Computed values

Q: What does MACE-MPA-0 (machine-learned potential) give for V2HfTa2C5 [Imm2]?
A: The bulk modulus is 309 GPa.

Task: estimate the MACE-MPA-0 (machine-learned potential) result for Ge substituting for Al in Al2AsP [P-4m2] (1 in 16).
Answer: ΔE_sub 1.28 eV

Q: What does DFT-PBE give for a neutral P vacancy defect in Al2NP [R3m] (+0.75% biaxial epitaxial strain on (0001) (ordered-phase indexing), 28-atom simulation cell)?
A: The average outward movement of the atoms coordinating the defect site is -0.222 Å and the maximum host-atom displacement is 0.351 Å.

Q: What does SevenNet-0+D3(BJ) (machine-learned potential) give for a sheet of BiSbSe2Te [R3m] (2 layers)?
A: The cleavage energy is 0.47 J/m².

Task: estimate the DFT-PBEsol result for the (100) surface of PdAu3 [I4/mmm] (4.1 Å film).
Answer: mean nearest-neighbour (NN) spacing 2.765 Å, extent of the slab's atomic coordinates along the surface normal 2.101 Å and shortest nearest-neighbor distance 2.756 Å

Task: estimate the SevenNet-l3i5 (machine-learned potential) result for Ti2CuAl [Pmmm] (remark: without LO-TO splitting).
Answer: highest phonon wavenumber at q = 0 (without LO–TO splitting) 353 cm^-1

Q: What does MACE-MPA-0 (machine-learned potential) give for a neutral S-on-Se antisite in Zn2SSe [P-4m2] (32-atom cell, from the pure elements)?
A: The defect formation energy is -0.19 eV.

Q: What does SevenNet-l3i5 (machine-learned potential) give for Ru substituting for Fe (next to 4 Fe, 2 Ni, 2 Pd and 4 Pt) in Fe3PtPdNi [Amm2] (1 in 18)?
A: The ΔE_sub is 1.52 eV.

Q: What does PBEsol+D3(BJ) give for the Al2CS (11-20) surface [R3m] (6.9 Å slab)?
A: The calculated VBM–CBM gap is 1.07 eV.

Task: estimate the DFT-r2SCAN result for the zinc-blende aluminum nitride (110) surface (6.2 Å slab).
Answer: electron affinity 2.89 eV
In experiments on AlN (P63mc), the electron affinity is 1.9 eV.

Task: estimate the PBEsol+D3 result for the GaCsS2-mC16 (001) surface (16.6 Å slab).
Answer: electron affinity 2.23 eV

Q: What does r²SCAN+D3(BJ)+SOC give for the Ru2ThGe2 (100) surface [I4/mmm] (4.2 Å slab)?
A: The electronic DOS in a window of about ±0.2 eV centered on the Fermi energy is 0.755 states/eV per atom.

Q: What does PBE+D3(BJ) give for ReLi2Cl6 [R-3]?
A: The net magnetization is 0.33 μB per atom.

Task: estimate the DFT-r2SCAN result for PtSn3S7Se [R3m].
Answer: unit-cell parameter a 7.436 Å and unit-cell parameter c 17.65 Å

Q: What does DFT-PBEsol give for substitutional Sb on the Ge site (site 4 of 4) in ordered WGe0.8Si1.2 [P1] (substituted fraction x = 1/8)?
A: The electronic DOS in a window of about ±0.4 eV centered on the Fermi energy is 0.197 states/eV per atom.

Task: estimate the DFT-HSE06 result for ordered Si0.5Sn0.25Ge0.25 [Pmm2].
Answer: calculated VBM–CBM gap 0.46 eV

Q: What does MACE-MPA-0 (machine-learned potential) give for Zn4SO3 [P-43m]?
A: The ω_max(Γ) of the simulation cell is 416.8 cm^-1 and the energy relative to the composition-weighted average of ZnO and ZnS in their F-43m forms is 60.44 meV per atom.

Q: What does DFT-PBEsol give for the (11-20) surface plane of TiN (titanium nitride) [P-6m2] (8.6 Å slab)?
A: The surface energy γ is 2.56 J/m².

Q: What does MACE-MPA-0+D3(BJ) (machine-learned potential) give for a neutral O vacancy defect (site 5 of 6) in ordered Hf0.75Zr0.25O2 [Pmm2] (24-atom simulation cell, with respect to the elemental phases)?
A: The defect formation energy is 6.06 eV.

Q: What does HSE06@PBE give for a sheet of ordered InTe0.5Se0.25S0.25 [Pm] (layer count 1)?
A: The calculated VBM–CBM gap is 1.60 eV.

Task: estimate the DFT-PBE result for ordered Mg0.75Zn0.25SiN2 [R-3m].
Answer: ΔHf -0.75 eV atom⁻¹

Task: estimate the DFT-PBEsol result for substitutional In on the Sn site in SnRh2 [Pnma] (doped with 25% indium).
Answer: electronic DOS in a window of about ±0.4 eV centered on the Fermi energy 0.737 states/eV per atom

Task: estimate the PET-MAD-S 1.6 (machine-learned potential) result for ordered YSc0.5Ga0.5N2 [R3m].
Answer: volume per atom 12.5 Å³ per atom

Q: What does DFT-PBE give for a sheet of ordered SiAs0.5P0.5 (remark: doubtful)?
A: The IP is 5.64 eV.